| compound | system | method | remark | result |
|---|---|---|---|---|
| coincidence interface of Ru(0001) with O-terminated α-quartz SiO2(0001) | surface cell ratio 13:4, misorientation 13.9°, ε1 = -0.9% and ε2 = -0.9% in SiO₂ | r²SCAN+rVV10 | not checked against measurements; an idealized interface; the bare oxygen-rich face may have a lower form; its electronic or magnetic state is unsure | work of separation on the Ru side of the interface, with the Ru interfacial layer left behind 6.32 J m⁻² |
| a-InGaZnO (In:Ga:Zn = 1:4:1) | In atom (neighbours O at 2.10, 2.13, 2.13, 2.16 and 2.27 Å; nearest metal Ga at 3.26 Å; 5.17 Å from the defect) at an O vacancy (charge +1; the missing O was bonded to 1 Ga and 2 Zn; nearest metals Zn at 1.6 Å, Ga at 2.0 Å, Zn at 2.2 Å, Ga at 3.2 Å and In at 3.6 Å) | HSE06 on r²SCAN geometries | a learned potential made the glass; this form is never the stable one in HSE06 | s-projected atomic spin population (PAW sphere) 0.003 electrons; p component of the local spin magnetization in the PAW sphere 0.002 electrons; l = 2 spin population in the atom's PAW augmentation sphere 0.001 electrons |